r²SCAN predicts that a complex of a fluorine substitutional on oxygen and a nitrogen substitutional on oxygen in rhombohedral LaAlO₃ (ground-state structure at each charge state q) (remark: rough, as the host's stress is far from linear; the supercell may bias an open shell's anisotropy; not checked against measurements) has a lowest principal value of the defect elastic dipole, q = +1, Fermi energy at the valence-band maximum (expansion positive) of 1.3 eV, a middle eigenvalue of the elastic dipole tensor, charge state +1, EF at the valence band maximum (positive for lattice expansion) of 5.3 eV and a largest elastic dipole eigenvalue at charge +1, Fermi energy at the valence-band maximum (positive if the lattice expands) of 6.0 eV.
HSE06 at r2SCAN's lattice gives a beryllium substitutional on silicon in 4H-SiC (P6₃mc, No. 186) (4H polytype, charge -1, Cs symmetry, local vibrational mode: the 3rd highest of 3, mainly a stretch of C-Be, in a phonon gap) (remark: its lab check passed, but had no case like this) a vibrational frequency in the harmonic approximation of 708 1/cm.
HSE06 gives regular Si–O bond near the interface between amorphous SiO₂ and amorphous Al₂O₃ on top of it (0.4 Å into the amorphous Al2O3 from interface 1, total charge 0, reaction: Si-O + HF → Si-F + H-O) (remark: one path at one site in one model; an end point may not be fully relaxed; not checked against measurements) a backward barrier of 0.79 eV.
HISS gives interstitial H near the interface of pseudomorphic In0.5Ga0.5As on InP(001) (8.9 Å into the In0.5Ga0.5As from interface 1, bonded to 1 As at charge +1, bonded to 1 Ga at charge -1) (remark: one site in one model; one charge is only metastable; the same calculation in HSE06 missed its lab check) a +1/0 CTL relative to the In₀.₅Ga₀.₅As VBM of 1.27 eV and a +1/-1 CTL relative to the In₀.₅Ga₀.₅As VBM of 0.96 eV.
LDA on r2SCAN+rVV10 geometries gives an unsupported 6-cation-layer ZrO₂ (101) slab cleaved from the tetragonal P42/nmc phase (indexed on a 3.6 × 3.6 × 5.2 Å cell, with 2 H2O taken up on each face, doped with 2 Y for Zr and 1 O vacancy per 45 Å² cell, dopants in the second cation layer) (remark: not checked against measurements; includes a lasting rearrangement of the host) a solution energy relative to bixbyite Y₂O₃ and monoclinic ZrO₂ of -0.501 eV per Y.
RPBE//rev-vdW-DF2 predicts that the splitting of surface-bound MoCl₄ into adsorbed MoCl₃ and one chlorine adatom on the silicon-terminated (110) face of Mo₃Si precovered with 14.8 hydrogen atoms per square nanometer (A = 1.35 nm²) (remark: an adsorbed state may be short-lived; the saddle has no imaginary mode on a rigid slab; the layer rearranges into a higher form than its reference, and a lower one may exist) has an intrinsic activation energy of the surface step, from the adsorbed reactant of 0.46 eV.
RPBE on r2SCAN geometries predicts that Pt interstitial in a-Ta₃₉Al₁₄N₄₇ (relaxed from the largest voids, site-averaged) (remark: the same calculation in r2SCAN missed its lab check; a learned potential made the glass; other atoms move most in some hops; single hops understate the barrier to diffusion) has a single-hop diffusion barrier, easiest hop of 2.10 eV.
r2SCAN with half a core hole predicts that an O atom (neighbours Ga at 1.88 Å (which has 4 O), Zn at 1.94 Å (4 O), In at 2.13 Å (5 O), In at 2.39 Å (6 O)) in amorphous In-Ga-Zn oxide (In:Ga:Zn = 3:1:2) (defect-free, quenched sample 5, 1 eV broadening, energy scale calibrated to ZnO's measured peak) (remark: not checked against measurements; a learned potential made the glass) has a cross section at the 1st of 2 maxima in the O K-edge NEXAFS spectrum of 1.17 Mb and an oxygen K-edge photoabsorption cross section at peak 2 of 2 of 1.04 Mb.
G0W0@ωB97X-D3(BJ)//ωB97X-D3(BJ) gives gaseous MnH(CO)3 (name: tricarbonylhydridomanganese) (remark: not checked against measurements; a ground state's spin is unsure) an IE of occupied level 7, numbered from the top with degenerate levels merged of 10.3 eV, an IE of occupied level 8, numbered from the top with degenerate levels merged of 14.3 eV, an IE of occupied level 9, numbered from the top with degenerate levels merged of 15.1 eV, an IE of occupied level 10, numbered from the top with degenerate levels merged of 15.8 eV, an IE of occupied level 11, numbered from the top with degenerate levels merged of 16.6 eV and an IE of occupied level 12, numbered from the top with degenerate levels merged of 16.8 eV.
r2SCAN+rVV10 predicts that the band of the C-C stretch of CH bonded to two C and Ru (mixed with the bend of CH bonded to two C and Ru; the 2nd highest in wavenumber of 4 such; 5 modes per cell) at the reacting site after the step Ru(EtCp)2 → C14H17Ru* + H* (Ru(EtCp)2 dissociates at a C-H bond of an ethyl's CH3) on Ir(111) with fcc-site O at one-quarter-monolayer coverage in a (2×2) arrangement (simulation cell of 1.0 nm²) (remark: not checked against measurements; the product may have lower forms) has an infrared intensity I⊥ (per cell, field perpendicular to the surface plane) of 0.8 km/mol.
r²SCAN predicts that an O atom (bonded to 4 In; 3.20 Å from the defect) at interstitial H (charge -1; as a hydroxyl; nearest metals In at 2.5 Å, Ga at 2.6 Å, In at 2.6 Å, In at 2.7 Å and In at 3.3 Å) in amorphous In-Ga-O with In:Ga = 2:1 (remark: not checked against measurements; a learned potential made the glass; metals trap two of the electrons, and in HSE06 such forms are almost never as stable as charge +1; without the cell's charged background, about 0.2 eV higher per unit of positive charge; with the core hole its sign may differ) has an initial-state O 1s core-level shift (CLS) from the mean O binding energy in the defect-free film of -0.12 eV and a change in the atom's initial-state O 1s binding energy on introducing the defect of -0.21 eV.
r2SCAN with semicore states predicts that a Zn atom (bonded to 4 O at 1.92 to 2.06 Å) in amorphous In-Zn-O with In:Zn = 5:1 (quenched structure 6, no defects) (remark: such values missed their lab check; a learned potential made the glass) has an electric quadrupole interaction constant C_Q(⁶⁷Zn) of -23.5 MHz.
HSE06 gives a gold substitutional on hafnium in ordered Hf₀.₅Zr₀.₅O₂ (Pc, No. 7) (M_tot = 0 μ_B at q = -3, M_tot = 1 μ_B at q = -4) (remark: it has rearranged away from the named sites; one charge is never the lowest (negative U)) an offset ΔQ of the potential energy curve minima for charge states -3 and -4 of 7.83 amu^½ Å and a maximum displacement of any atom between the q = -3 and q = -4 geometries of 0.58 angstrom.
r2SCAN+rVV10 gives one H atom on free-standing graphene with a six-atom hole (one ring) whose 6 rim atoms each carry one H (where it lands) a d⊥ from the sheet midplane of 0.87 angstrom, a Bader charge q on the H atom of 0.03 e, a magnetic moment on H within the projector augmented-wave sphere of 0.02 Bohr magnetons, a closest H···C contact distance between guest and sheet of 1.10 angstrom, a maximum atomic displacement Δr_max within the membrane of 0.90 angstrom and a total magnetization of 1 Bohr magnetons.
rev-vdW-DF2 gives the band of the Si-Si stretch of SiH3 bonded to Si (mixed with the Si-Si stretch of SiH2 bonded to two Si; motion of the slab's own bonds; one mode per cell) at the reacting site after the step Si2H6(g) → Si2H5* + H* (at two neighbouring top atoms (bare Si and bare Si)) on (111)-oriented silicon with hydrogen surface termination outside the reaction site (simulation cell of 1.2 nm²) (remark: the product may have lower forms; less sure, as it couples to atoms that were held) a vibrational frequency in the harmonic approximation of 384 1/cm.
RPBE gives a Si dangling bond (backed by three Si) near the interface of SiO2 on Si(001) (model 3) (0.8 Å into the Si from interface 2, total charge 0, reaction: Si• + H2O → Si-OH + H) (remark: one path at one site in one model; the bonds that change differ from those named; the released atom ends up bonded, not free; an end point may not be fully relaxed; the reactants have a lower arrangement; not checked against measurements) a ΔE‡ (forward) of 0.89 eV.
r²SCAN gives substitutional Mo on the Ru site at the Σ3 (111)[1-10] symmetric tilt grain boundary of CsCl-type RuAl (lowest-energy site, one solute atom per 0.62 nm²) a distance from the Mo solute to the nearest Ru atom of 2.35 angstrom, a distance from the Mo solute to the nearest Al atom of 2.60 angstrom, a Q_Bader(Mo solute) of 0.07 e, a magnetic moment of the Mo solute (Hirshfeld) of 0.00 Bohr magnetons and a Voronoi polyhedral volume of the Mo solute atom of 14.0 Å^3.
optB88-vdW//rev-vdW-DF2 predicts that atomic Si adsorbed on the Al/Cu-terminated (001) surface of η2-CuAl (axis setting b < c < a) (A = 1.23 nm²) (remark: not checked against measurements) has an E_f per adsorbate at 0.8 nm⁻² (average, referenced to SiH₄(g) and H₂(g)) of -0.40 eV, an E_f per adsorbate at 2.4 nm⁻² (average, referenced to SiH₄(g) and H₂(g)) of -0.24 eV, an E_f per adsorbate at 4.1 nm⁻² (average, referenced to SiH₄(g) and H₂(g)) of -0.17 eV, an E_f per adsorbate at 10.6 nm⁻² (average, referenced to SiH₄(g) and H₂(g)) of 0.03 eV, an E_f per adsorbate at 12.2 nm⁻² (average, referenced to SiH₄(g) and H₂(g)) of 0.04 eV and an E_f per adsorbate at 14.6 nm⁻² (average, referenced to SiH₄(g) and H₂(g)) of 0.06 eV.
ωB97X-D3(BJ) gives the gas-phase protolysis SiH2I2 + HBr → SiH2BrI + HI a d(Si–Br) of the new bond in the first product of 2.20 angstrom, a Si-Br Mayer BO (bond formed, product 1) of 1.17, a Hirshfeld charge of Si in the first product of 0.27 e, a newly formed H–I bond distance in product 2 of 1.61 angstrom and a Mayer bond order (MBO) of the newly formed H–I bond in the second product of 0.99.
r2SCAN+rVV10 gives Y,Mo co-doped antipolar orthorhombic Pbca Hf₀.₅Zr₀.₅O₂ with 12.5% Y and 6.25% Mo on the cation sites (0 GPa, Hf₁₃Zr₁₃Y₄Mo₂O₆₄ quasirandom supercell, single configuration) a mean Y charge state from Bader partitioning, positive for electron loss of 2.25 e, a mean Hf charge state from Bader partitioning, positive for electron loss of 2.73 e, a mean Zr charge state from Bader partitioning, positive for electron loss of 2.69 e, a mean Mo charge state from Bader partitioning, positive for electron loss of 2.84 e and a mean O charge state from Bader partitioning, positive for electron loss of -1.33 e.
finite-field PBEsol predicts that those unreacted O-H bonds that were held in place (3 per cell) around the step O-H* + Si2Cl6 → O-Si(SiCl3)Cl2* + HCl (SiCl3 = trichlorosilyl) on hydroxylated monoclinic HfO2(-111), with 2.3 terminal OH and 2.3 bridging OH per nm² (1.3 nm² cell) (remark: not checked against measurements; each bond is taken as a local mode) has a pre-reaction IR intensity summed over their stretching modes, with the field perpendicular to the surface of 62 km/mol.
HSE06 gives a complex of an oxygen substitutional on nitrogen and a sulfur substitutional on nitrogen in c-BN (ground-state structure at each charge state q) (remark: the pair may not be bound; not checked against measurements) a relaxation volume (charge state +2, electron reservoir at the VBM) of 10.1 Å^3, a ΔV_rel (q = +2, EF = EC) of 11.1 Å^3, a minimum dE_f/dε over defect orientations for biaxial tensile strain in the (001) plane, q = +2, EF at the VBM of -399 meV/%, a biaxial strain coefficient of the defect formation energy ((001) plane, tensile positive), highest value over all orientations, charge state +2, Fermi energy at the valence-band edge of -389 meV/%, a lowest slope of formation energy vs. tensile strain among defect orientations, uniaxial stress along [110], charge +2, Fermi level at the valence band maximum of -209 meV/% and a maximum strain derivative of the defect formation energy over orientations, uniaxial tension along [110], charge state +2, Fermi level at the VBM of -184 meV/%.
r2SCAN-D4//ωB97X-D3(BJ) predicts that gaseous Ni((CH3)3CNH)Cp (remark: the singlet is spin-contaminated, so the true gap may be twice this) has a spin-state splitting (singlet minus triplet) of 25.9 kJ mol⁻¹.
HSE06 on r2SCAN geometries predicts that an O atom (neighbours Zn at 1.92 Å (which has 4 O), Zn at 1.97 Å (4 O), Zn at 2.03 Å (3 O), Zn at 2.04 Å (4 O); 3.44 Å from the defect) at an O vacancy (charge 0; the missing O was bonded to 4 Zn; nearest metals Zn at 1.6 Å, Zn at 1.9 Å, Zn at 1.9 Å, Zn at 3.0 Å and In at 3.6 Å) in amorphous In-Ga-Zn oxide (In:Ga:Zn = 1:1:4) (remark: such values missed their lab check; a learned potential made the glass; the sign means little, as η is near 1) has a C_Q(¹⁷O) of -1.04 MHz and a ηQ of 0.97.